Compound; Symmetry; Method; Result
Mg-In-Sn compound Mg7In4Sn; No. 164; r2SCAN; "nearest-neighbour Mg–In distance 3.07 angstrom; nearest-neighbour Mg–Sn distance 3.08 angstrom"
yttrium scandium sulfide (YSc6S8); No. 225; r2SCAN; "nearest-neighbour Sc–S distance 2.61 angstrom; nearest-neighbour Y–S distance 2.69 angstrom"
La-Y compound La2Y3; No. 166; r2SCAN; "Y–Y nearest-neighbor distance 3.59 angstrom; nearest-neighbour La–Y distance 3.67 angstrom"
lanthanum magnesium nickel germanide (LaMgNiGe2); No. 129; r2SCAN; "nearest-neighbour Ni–Ge distance 2.40 angstrom; nearest-neighbour Mg–Ge distance 2.77 angstrom; nearest-neighbour La–Ge distance 3.17 angstrom"